crystal; symmetry; case; theory; remark; result
ordered Ga0.75Al0.25P; P-43m; point defect Mn(i), ordered alloy; DFT-HSE06; "a lower state may be missing; this method missed its lab check on levels"; emission linewidth at 300 K for hole capture by the +1 charge state 0.22 eV
HfSiO4 (hafnium(IV) silicate); I4_1/amd; point defect Ti(i); DD-RSH-CAM; "a lower state may be missing; this method missed its lab check on levels"; emission linewidth at 300 K for hole capture by the +2 charge state 0.76 eV